Computed values

We ran DFT (r2SCAN) on La2AsO2 (I4/mmm) and found that its As quadrupolar coupling magnitude is 199 MHz, its highest zero-field quadrupole resonance frequency of the As nuclei is 99.6 MHz, its Vzz at the O nucleus is 0.78 ×10²¹ V/m², its ηQ(O) is 0.00, its O quadrupolar coupling magnitude is 0.482 MHz and its highest zero-field quadrupole resonance frequency of the O nuclei is 0.145 MHz.
We ran DFT (r2SCAN) on Cu2EuSi2 (I4/mmm) and found that its Drude plasma energy ħΩ_p is 4.16 eV, its rms electron group velocity at EF is 4.32 ×10⁵ m/s, its electrical resistivity times electron MFP is 13.3 ×10⁻¹⁶ Ω m², its smallest principal plasma frequency is 3.84 eV, its ωp,max is 4.74 eV and its ρ0λ along the best axis is 9.46 ×10⁻¹⁶ Ω m².
When SbZn2Zr5 (I4/mcm) is calculated with DFT (r2SCAN), the formation enthalpy is -0.4 eV/atom.
We ran r²SCAN+U on O6Se2V (P21/c) and found that its G-modulus is 22.0 GPa, its tensile modulus is 53.7 GPa, its Poisson coefficient is 0.22, its density ρ is 3.75 g/cm3, its inverse volume compressibility is 27.4 GPa and its universal anisotropic index is 5.0.